Computed values

With r²SCAN, we obtain for the (11-20) surface of SrCu2Ga (R-3m) (6.4-Å-thick slab) a D(E) averaged from about 0.2 eV below to about 0.2 eV above EF of 0.633 states/eV per atom. With PET-MAD-S 1.6 (machine-learned potential), we obtain for a neutral tin-on-silicon antisite (Sn_Si) in GeSiCSn (P6_3mc) (32-atom cell, μi = μi(pure element)) a formation energy E_f of 1.36 eV.